Computed values

the gas-phase dissociative electron attachment e⁻ + HfHF → HfF + H⁻ by CCSD(T)//ωB97X-D3(BJ) (remark: not checked against measurements) → 0 K thermochemical threshold energy 1.91 eV
gas-phase dissociative ionization e⁻ + SiH3(iBu) → SiH2(iBu)⁺ + H + 2 e⁻ by PBE0-D3(BJ)//ωB97X-D3(BJ) (remark: not checked against measurements) → 0 K thermochemical threshold energy 10.47 eV